First-principles data

Crystal	Symmetry	Method	Result
Ga3AlBi4O12	P2	r2SCAN meta-GGA	average distance from Ga to its 4 nearest neighbors 1.862 Å; average distance from Al to its 4 nearest neighbors 1.786 Å
Al3GaPSb3	Pm	r2SCAN meta-GGA	average distance from Ga to its 4 nearest neighbors 2.568 Å; average distance from Al to its 4 nearest neighbors 2.615 Å
AlGa3Te10	Cm	r2SCAN+rVV10	average distance from Ga to its 4 nearest neighbors 2.661 Å; average distance from Al to its 4 nearest neighbors 2.652 Å
GaAl3In6P10	C2	HSE06 hybrid DFT	average distance from Ga to its 4 nearest neighbors 2.407 Å; average distance from Al to its 4 nearest neighbors 2.400 Å
GaAlLi2K4P4	I222	DFT (PBEsol)	average distance from Ga to its 4 nearest neighbors 2.435 Å
GaAlS2I2	Pc	r2SCAN+D3(BJ)	average distance from Ga to its 4 nearest neighbors 2.369 Å; average distance from Al to its 4 nearest neighbors 2.343 Å
Ga2AlInSbAs3	Pmm2	HSE06 hybrid DFT	average distance from Ga to its 4 nearest neighbors 2.523 Å
Ga3InZn8La4	Fmm2	r2SCAN meta-GGA	average distance from Ga to its 4 nearest neighbors 2.674 Å